scandium indium aluminum oxide (ScInAl<sub>2</sub>O<sub>6</sub>) in Cm was studied in AM05, where its enthalpy of mixing ΔH<sub>mix</sub> from the C2/m end members InAlO<sub>3</sub> and ScAlO<sub>3</sub> equals 6.409 meV atom⁻¹.